Simulation summary

Formula; Symmetry; Method; Remark; Static permittivity
ordered Na2AgI0.5Cl2.5; C2/m, no. 12; DFT (PBEsol); -; 10.6
RbKGeF6; P3m1, no. 156; DFT (PBEsol); -; 7.8
ordered BeZnTe0.5S1.5; Cm, no. 8; DFT (PBEsol); -; 8.9
K2TeI4; I4/mmm, no. 139; DFT (PBEsol); -; 8.7
BaSrMgS2I2; I4mm, no. 107; N12; -; 14.7
NaRhSe2; R3m, no. 160; DFT (PBEsol); doubtful; 19.2
ordered Na0.75Li0.25HSe; P2, no. 3; r2SCAN meta-GGA; -; 5.0
Li3As; Immm; DFT (PBEsol); -; 20.3